We ran r²SCAN+rVV10 on NbSeS (P-3m1) (remark: the magnetic order is undecided) and found that its net magnetic moment is 0.3 μB per atom.
We ran r2SCAN on Be2BPN4 (P21/c) and found that its density is 3.23 g/cm³, its energy above competing phases is 91 meV/atom and its cohesive energy is 5.67 eV/atom.
We ran r2SCAN on calcium cobalt silicide (CaCo7Si3) (I4/mmm) and found that its formation energy is -0.3 eV per atom.
We ran r2SCAN on epsilon-Cu3Sn (2 1 1) (Pmmn) and found that its surface energy is 1.1 J/m².
We ran r2SCAN on Pd2Sn3 intermetallic (P63/mmc) and found that its bulk modulus is 100 GPa.
When calcium tin oxide (Ca2SnO4) (Pbam) is calculated with HSEsol, the theoretical band gap is 4.6 eV. In the lab, it shows a band gap of 5.05 eV.
We ran r²SCAN+rVV10 on titanium vanadium oxide (TiVO4) (P21/m) (remark: the magnetic order is undecided) and found that its net magnetic moment is 0.2 μB per atom.
We ran r2SCAN on Bi3PtGe2O11 (P222) and found that its formation energy is -1.4 eV per atom.
When NiRh3SbO8 (R-3m) is calculated with r²SCAN+U, the theoretical least direct gap is 0.25 eV.
When interstitial He (He_i) in calcium scandium oxide (CaSc2O4) (Fd-3m) is calculated with r2SCAN, the binding energy of one added He atom is -0.80 eV, the volume that one added He atom takes up is 2.4 Å³ and the change of the cell's net moment with one He atom added is 0.00 μB.
When a (10-17) slab of CuBe3 intermetallic (R3m) is calculated with r2SCAN, the surface energy is 2.5 J/m².
We ran HSE06 on La5Y3O12 (I212121) and found that its formation energy is -3.6 eV per atom.
When wurtzite SiC is calculated with r2SCAN, the density is 3.22 g/cm³, the energy above competing phases is -295 meV/atom and the cohesive energy is 6.44 eV/atom. Measurements on it find a density of 3.2 g/cm³ (2H wurtzite, single crystal, X-ray density, X-ray diffraction). Measurements on SiC (phase not stated) find a cohesive energy of 1227 kJ/mol, or 6.359 eV per atom (0 K).
When NiCu2Sn3 intermetallic (R-3c) is calculated with r2SCAN, the net magnetic moment is 0.0 μB per atom.
We ran r²SCAN with independent particles and HSE06's gap, at 589 nm on Ca2BN2H (Pnma) (gap: HSE06, wavelength: 589, thickness: 500) and found that its refractive index at 589 nm, if that lies below the direct gap is 1.99 and its birefringence at 589 nm, if that lies below the direct gap is 0.213.
We ran HSE06 on Ag2MgSiSe3S (Cm) and found that its theoretical band gap is 1.9 eV.
When Zn2Ti3Se2S6 (P43212) is calculated with r²SCAN+rVV10, the theoretical least direct gap is 0.19 eV.
We ran HSE06 on Ge6Si11 (R-3m) and found that its formation energy is 0.1 eV per atom.
We ran r²SCAN+rVV10 on the (111) surface of LiInI2 (I-42d) (remark: perhaps lowered by a distortion) and found that its surface energy is 0.2 J/m².
When a (2 1 3) slab of copper gold oxide (Cu2Au2O3) (I41/amd) is calculated with r2SCAN (remark: may be polar), the surface energy is 1.0 J/m².
We ran r2SCAN on cesium tantalum niobium sulfide (CsTa26Nb4S4) (Fmmm) and found that its bulk modulus is 92 GPa.
We ran r2SCAN on hafnium titanium nitride (HfTi2N3) (I4/mmm) and found that its net magnetic moment is 0.0 μB per atom.
When lanthanum lutetium titanium oxide (LaLuTiO5) (Pnma) is calculated with HSE06, the theoretical least direct gap is 5.45 eV and the density is 6.53 g/cm³.
When rubidium tantalum tungsten sulfide (RbTaW4S10) (Amm2) is calculated with r²SCAN+rVV10, the volume is 24 Å³ per atom.